DFT results

| Compound | Case | Functional | Calculated band-gap energy [eV] |
|---|---|---|---|
| ordered InSe0.5S0.5 | 2D form, +2% uniaxial strain in its plane, at right angles to a shortest lattice vector | PBE0@PBE | 3.11 |